DFT results

Calculations on GeMgNa2O4 (No. 82) with PBEsol yield a net magnetization of 0.00 μB per atom. Calculations on CaO4W (No. 88) with r²SCAN yield a net magnetization of 0.00 μB per atom. Calculations on PtSSi (No. 146) with r²SCAN yield a net magnetization of 0.00 μB per atom. With r2SCAN+D4, we obtain for AlAuS2 (No. 72) a net magnetization of 0.00 μB per atom. With r2SCAN+rVV10, we obtain for CsCuSe3Ti (No. 36) a net magnetization of 0.00 μB per atom. With r2SCAN+rVV10, we obtain for Gd2I4O2Sn (No. 139) a net magnetization of 0.00 μB per atom. Calculations on BeNbSi (No. 187) with PBE yield a net magnetization of 0.00 μB per atom. Calculations on FePa7 (No. 63) with r²SCAN yield a net magnetization of 0.00 μB per atom. With r2SCAN+rVV10, we obtain for O2Sn (No. 122) a net magnetization of 0.00 μB per atom. With r²SCAN, we obtain for OSSrZn (No. 186) a net magnetization of 0.00 μB per atom. Calculations on Br6Pb2Sn (No. 139) with r2SCAN+rVV10 yield a net magnetization of 0.00 μB per atom. With optB86b-vdW, we obtain for BaPPt (No. 187) a net magnetization of 0.00 μB per atom. With r2SCAN+rVV10, we obtain for CaP6Si3Sr2 (No. 122) a net magnetization of 0.00 μB per atom. Calculations on Ag3Br4Li (No. 221) with r2SCAN+rVV10 yield a net magnetization of 0.00 μB per atom. With r²SCAN, we obtain for Be2Pd3 (No. 139) a net magnetization of 0.00 μB per atom. Calculations on BrGeI (No. 156) with r2SCAN+rVV10 yield a net magnetization of 0.00 μB per atom. With r²SCAN, we obtain for Ag4Yb (No. 87) (remark: the magnetic order is undecided) a net magnetization of 0.00 μB per atom. Calculations on SnTl2 (No. 139) with r²SCAN yield a net magnetization of 0.00 μB per atom. With r²SCAN, we obtain for BaLiSn2 (No. 63) a net magnetization of 0.00 μB per atom. With PBEsol, we obtain for H4Li3Pd (No. 187) a net magnetization of 0.00 μB per atom. With r2SCAN+rVV10, we obtain for ordered InI0.5Br0.5 (No. 123) a net magnetization of 0.00 μB per atom. Calculations on AsCaS3 (No. 14) with r²SCAN yield a net magnetization of 0.00 μB per atom. Calculations on BaLa2S4 (No. 122) with r2SCAN+rVV10 yield a net magnetization of 0.00 μB per atom. Calculations on CuHg4Se5 (No. 119) with r2SCAN+rVV10 yield a net magnetization of 0.00 μB per atom. With r²SCAN, we obtain for NOTi3 (No. 44) a net magnetization of 0.00 μB per atom. With r²SCAN, we obtain for Li2MgSb (No. 216) (remark: the magnetic order is undecided) a net magnetization of 0.20 μB per atom. Calculations on Li2PPt (No. 160) with r²SCAN yield a net magnetization of 0.00 μB per atom. Calculations on K2AgSb (Cmcm) with r2SCAN+rVV10 yield a net magnetization of 0.00 μB per atom. Calculations on AsCuSr (No. 194) with r2SCAN+rVV10 yield a net magnetization of 0.00 μB per atom. Calculations on PdSn (No. 221) with PBE yield a net magnetization of 0.00 μB per atom. Calculations on AgAuBa3O5 (No. 15) with r²SCAN yield a net magnetization of 0.00 μB per atom. Calculations on Tl2Y (No. 191) with r²SCAN yield a net magnetization of 0.00 μB per atom.